## TaRuRhNi in #47
r2SCAN meta-GGA results
density of states within about 0.2 eV of the Fermi energy: 0.775 states/eV per atom
average electron speed at the Fermi level: 3.639 10⁵ m/s
direction-averaged Drude plasma frequency: 5.061 eV
⟨ρλ⟩ (orientational average): 9.194 10⁻¹⁶ Ω m²